DFT results

When L12 Ni<sub>3</sub>Ge is calculated with PBEsol, the bulk modulus K is 217 GPa.
We ran PBEsol on Rb2NaSbO4 (space group I-4) (on the lattice of K2NaSbO4) and found that its bulk modulus K is 43 GPa.
When CoPd<sub>2</sub> (space group Cmcm, no. 63) is calculated with PBEsol, the bulk modulus K is 208 GPa.
We ran PET-OMat-S (machine-learned potential) on VAu (space group P4/mmm, no. 123) and found that its bulk modulus K is 148 GPa.
When PbZrN2 (space group R-3m) (on the lattice of CaZrN2) is calculated with HSE06, the bulk modulus K is 255 GPa.
When Rb2CdGeO4 (space group I-4) is calculated with MACE-MPA-0 (machine-learned potential), the bulk modulus K is 46 GPa.
When Fe5Co6Ga (space group Cmmm) is calculated with r2SCAN, the bulk modulus K is 203 GPa.
We ran MACE-MPA-0 (machine-learned potential) on HfCoC<sub>2</sub> (space group P4/nmm, no. 129) and found that its bulk modulus K is 250 GPa.
When Cr<sub>5</sub>Al<sub>2</sub>C<sub>3</sub> (space group R-3m, no. 166) is calculated with SevenNet-l3i5 (machine-learned potential), the bulk modulus K is 199 GPa.
When MnSiN<sub>2</sub> (space group R-3m, no. 166) is calculated with SevenNet-l3i5 (machine-learned potential) (remark: not the ground state; doubtful: it relaxed to a cell whose proportions differ from the given one's by over 8%), the bulk modulus K is 152 GPa.
We ran PET-OMat-S (machine-learned potential) on Co<sub>3</sub>PtAl<sub>2</sub> (space group Cm, no. 8) and found that its bulk modulus K is 161 GPa.
We ran BEEF-vdW on Ni<sub>5</sub>CuAl<sub>4</sub> (space group P4/mmm, no. 123) and found that its bulk modulus K is 155 GPa.
We ran r2SCAN on AuAlS<sub>2</sub> (space group P4<sub>2</sub>/m, no. 84) and found that its bulk modulus K is 12 GPa.
When Rb<sub>2</sub>LiAlH<sub>6</sub> (space group Fm-3m, no. 225) is calculated with r2SCAN, the bulk modulus K is 30 GPa.
We ran r2SCAN on Ba<sub>2</sub>NiLi<sub>3</sub>Si<sub>2</sub> (space group P3m1, no. 156) and found that its bulk modulus K is 39 GPa.
We ran PET-OMAD-S (machine-learned potential) on Na<sub>2</sub>Sn<sub>3</sub>GeTe<sub>6</sub> (space group C2/m, no. 12) and found that its bulk modulus K is 36 GPa.
When Mn<sub>6</sub>Al<sub>2</sub>BC (space group R-3m, no. 166) is calculated with PET-OMat-S (machine-learned potential), the bulk modulus K is 161 GPa.
We ran MACE-MPA-0 (machine-learned potential) on InScBi (space group P4/nmm) and found that its bulk modulus K is 37 GPa.
We ran PBEsol on Mg<sub>2</sub>Hg<sub>3</sub>Te<sub>5</sub> (space group I-4m2, no. 119) and found that its bulk modulus K is 39 GPa.
We ran PBEsol on Mg<sub>2</sub>GdAg (space group I4/mmm, no. 139) and found that its bulk modulus K is 52 GPa.
When Co<sub>2</sub>PdPt<sub>4</sub> (space group I4mm, no. 107) is calculated with EAM (force field), the bulk modulus K is 249 GPa.
We ran PET-OMat-S (machine-learned potential) on Hg3Cd3SSe5 (space group P3m1) and found that its bulk modulus K is 44 GPa.
We ran PBEsol on TiS (space group P-6m2, no. 187) and found that its bulk modulus K is 156 GPa.
When Sr<sub>2</sub>TeBr<sub>2</sub> (space group R-3m, no. 166) is calculated with HSE06+D3, the bulk modulus K is 16 GPa.